Computed values

MgO (Fm-3m), N on O's site next to Na on Mg's site, charge 0, spin 1, about C2v symmetry, nucleus: Mg with 5 O at 2.02 to 2.12 Å and 1 N at 2.22 Å, 2.22 Å from the atom with the most spin, mean of 4 alike by DD-PBE0 on HSE06 geometries (remark: the isotropic part lacks core polarization) -> ²⁵Mg isotropic hyperfine coupling constant 1.62 MHz, ²⁵Mg axial hyperfine parameter b (A∥ = a + 2b) -0.52 MHz